compound & theory & remark & reaction enthalpy at 298 K [kJ/mol] \\
\hline
gas-phase protolysis Ru(CH3)Cp(CO)2 + HI → Ru(CH3)I(CO)2 + CpH & PW6B95-D3(BJ)//ωB97X-D3(BJ) & the same calculation in ωB97M-V missed its lab check on transition metals' reaction enthalpies & 95.3 \\
vapor-phase conversion of NbH3F2 and BH3 into NbH4F and BH2F by exchange of ligands & CCSD(T)//ωB97X-D3(BJ) & not checked against measurements & 84.8 \\